{"compound": "trigonal lead(II) perrhenate", "space_group": "P31m", "method": "DFT (r2SCAN)", "maximum polar-mode LO frequency ω_LO [cm⁻¹]": 1015}
{"compound": "trigonal PbNiIO6", "space_group": "P312", "method": "DFT (r2SCAN)", "remark": "without LO-TO splitting", "ω_max(Γ) [cm⁻¹]": 693}
{"compound": "rhombohedral Ca3MoO6", "space_group": "R-3", "method": "DFT (r2SCAN)", "temperature coefficient of the band gap at 300 K [meV/K]": -0.78, "zero-point motion correction to the bandgap [meV]": -693, "vibrational correction to the energy gap at 300 K including zero-point motion [meV]": -813, "change in band gap from 0 to 300 K [meV]": -120, "average high-frequency dielectric constant ε_∞": 4.00}
{"compound": "kesterite copper zinc tin sulphide", "system": "electrons", "method": "HSE06 with spin–orbit coupling", "maximum PF/τ at 300 K [×10¹⁰ W/(m K² s)]": 3.6, "maximum PF/τ at 600 K [×10¹⁰ W/(m K² s)]": 12, "maximum PF/τ at 900 K [×10¹⁰ W/(m K² s)]": 21}
{"compound": "rhombohedral ZnInPS", "space_group": "R3m", "method": "r2SCAN with spin–orbit coupling", "Seebeck tensor component S_aa at 600 K without doping [μV K⁻¹]": -406, "Seebeck tensor component S_aa at 900 K without doping [μV K⁻¹]": -226, "intrinsic S_cc(600 K) [μV K⁻¹]": -985, "intrinsic S_cc(900 K) [μV K⁻¹]": -687}
{"compound": "Sr4Ti5Si4O22", "space_group": "C2/m", "method": "DFT (r2SCAN)", "average on-site force constant of Sr [N/m]": 107, "average on-site force constant of Ti [N/m]": 376, "average on-site force constant of Si [N/m]": 711, "average on-site force constant of O [N/m]": 268}
{"compound": "tetragonal samarium oxide bromide", "space_group": "P4/nmm", "method": "r2SCAN+rVV10", "average on-site force constant of Sm [N/m]": 217, "average on-site force constant of O [N/m]": 192, "average on-site force constant of Br [N/m]": 55}
{"compound": "rhombohedral MgMnS2", "space_group": "R3m", "method": "r2SCAN and HSE06", "remark": "signs depend on the cell's orientation", "piezoelectric strain coefficient d15 [pC/N]": 5.5, "piezoelectric strain coefficient d22 [pC/N]": 3.2, "piezoelectric strain coefficient d31 [pC/N]": 2.3, "piezoelectric strain coefficient d33 [pC/N]": -4.7}